Simulation summary

ordered HgGeP₀.₅As₁.₅ (No. 5) was studied in DFT-r2SCAN, where its d_min(As–first shell) equals 2.437 angstrom and its maximum first-shell As–neighbour separation r_max equals 2.660 angstrom.
TaNb3AsP3 (Cm) was studied in DFT-r2SCAN, where its d_min(As–first shell) equals 2.603 angstrom and its maximum first-shell As–neighbour separation r_max equals 2.610 angstrom.
Within DFT-HSE06, ordered RbSr₀.₅Ca₀.₅As₀.₅P₀.₅ (No. 6) is found to have a d_min(As–first shell) of 3.042 angstrom and a maximum first-shell As–neighbour separation r_max of 3.433 angstrom.